First-principles data

- HfZr3N4 [P4/mmm], +2.4% biaxial strain in the (001) plane: r²SCAN+rVV10 (remark: doubtful: it includes the strain energy of another functional's geometry) strain energy 31.96 meV/atom
- tetragonal perovskite strontium hafnate, (001) biaxial strain, ε = +3%: GGA-PBE (remark: doubtful) strain energy 21.35 meV/atom
- CaMnBi₂ [I4̄m2], +1.5% [100] uniaxial strain: PET-OMat-S (machine-learned potential) strain energy 0.927 meV/atom, σ (uniaxial, tension positive) 0.764 GPa
- TlIn3SbBi3 [Amm2], +1.5% biaxial strain in the (001) plane: GGA-PBE strain energy 2.329 meV/atom, direction-averaged in-plane stress σ_ip (positive for tension) 0.709 GPa